Simulation summary

near-interface Al_Zn plus H in an a-Al2O3/a-InGaZn4O7 stack, 0.1 Å into the amorphous InGaZn4O7 from interface 1
functional: r²SCAN
remark: one site in one model; a metastable level in HSE06; the glass itself may hold the carrier; the passivant doesn't stay bonded at the defect; the same calculation in HSE06 missed its lab check
(+1/0) charge transition level above the VBM of amorphous InGaZn4O7: 0.55 eV